{"compound": "rutile SnO2", "space_group": "P4_2/mnm, No. 136", "system": "complex of Zn incorporated on the Sn sublattice and Nb incorporated on the Sn sublattice, charge 0, spin 1/2, about Cs symmetry, nucleus: Sn with 6 O at 2.05 to 2.07 Å, 4.8 Å from the atom with the most spin, mean of 2 alike", "method": "r2SCAN on HSE06 geometries", "remark": "the isotropic part lacks core polarization", "¹¹⁹Sn isotropic hyperfine parameter [MHz]": 21.7, "¹¹⁹Sn dipolar hyperfine coupling T (A∥ = a_iso + 2T) [MHz]": -0.63}